DD-PBE0 on HSE06 geometries predicts that Si on La's site next to a vacancy of O in hexagonal La2O3 in P-3m1 (charge 0, spin 1/2, on the O site with 4 La at a mean 2.39 Å, about Cs symmetry, nucleus: La with 7 O at 2.33 to 2.77 Å, 3.85 Å from the atom with the most spin, mean of 2 alike) (remark: hardly checked against measurements for such a metal; this charge is never the stable one; the orbital term is left out, and may be large; the isotropic part lacks core polarization) has an isotropic ¹³⁹La hyperfine coupling a of 16.8 MHz and an axial ¹³⁹La hyperfine coupling b (A∥ = a + 2b) of -0.37 MHz.